First-principles data

crystal	space group	system	method	computed energy gap [eV]	experimental value
Bi5Sb3	R3m	-	revPBE	0.00	-
pyrochlore bismuth pyrostannate	-	+1.5% isotropic strain within the (001) plane	GGA-PBEsol	2.57	unstrained Bi2Sn2O7 (phase not stated): optical gap 2.79 eV (powder, direct-transition Tauc plot, UV-vis diffuse reflectance)